CaCd₂Sb₂(0001) [P3̄m1] on a SiO₂(101̄0) [P3₂21] substrate by r²SCAN+rVV10 with HSE06 band edges → VBO (CaCd₂Sb₂ − SiO₂) 3.61 eV, CBO (CaCd₂Sb₂ − SiO₂) -3.67 eV
TiS₂(0001) [P3̄m1] on a CrCl₃(0001) [R3̄] substrate by r²SCAN+rVV10 with HSE06 band edges → VBO (TiS₂ − CrCl₃) 2.16 eV, CBO (TiS₂ − CrCl₃) -1.13 eV
GeSe(100) [Pnma] on a GaSe(0001) [P6₃/mmc] substrate by r²SCAN+rVV10 with HSE06 band edges → VBO (GeSe − GaSe) 0.596 eV, CBO (GeSe − GaSe) 0.134 eV
LaOF(101) [P4/nmm] on a BeS(111)A [F4̄3m] substrate, coincidence cell 3 by r²SCAN+rVV10 with HSE06 band edges → VBO (LaOF − BeS) -2.05 eV, CBO (LaOF − BeS) 0.264 eV
Ge(110) [Fd3̄m] on a Si(110) [Fd3̄m] substrate, coincidence cell 3 by r²SCAN+rVV10 with HSE06 band edges → VBO (Ge − Si) 0.919 eV, CBO (Ge − Si) 0.475 eV [experimental value: the interface of Si with Ge: valence band offset 0.17 eV (Ge's edge is the higher, (100) face, pseudomorphic, strained Si on Ge substrate; derived using calculated deformation potentials, core-level photoemission), conduction band offset 0.05 eV (in size, (001) face, Ge deposited by CVD on (001) Si, probably not pseudomorphic, reverse-bias capacitance)]
Fm-3m GeTe(110) on P42/nmc ZrO2(100), fit 2 by r²SCAN+rVV10 with HSE06 band edges → VBO (GeTe − ZrO₂) 4.06 eV, CBO (GeTe − ZrO₂) -1.35 eV
GdTaO₄(010) [P2/c] on a Zn₂V₂O₇(110) [C2/m] substrate by r²SCAN+rVV10 with HSE06 band edges (remark: 4f levels left out) → VBO (GdTaO₄ − Zn₂V₂O₇) -0.466 eV, CBO (GdTaO₄ − Zn₂V₂O₇) 1.68 eV
AlN(101̄0) [P6₃mc] on an YPO₄(110) [I4₁/amd] substrate by r²SCAN+rVV10 with HSE06 band edges → VBO (AlN − YPO₄) 1.86 eV, CBO (AlN − YPO₄) -0.362 eV